crystal	system	method	remark	quadrupole coupling C_Q of ¹⁷O [MHz]	field-gradient asymmetry η
amorphous InGaZnO4 (cooled at 270 K/ps)	O atom (bonded to 2 Ga and 2 Zn at 1.99 to 2.19 Å), defect-free, quenched sample 6	DFT-r2SCAN	such values missed their lab check; a learned potential made the glass	2.38	0.89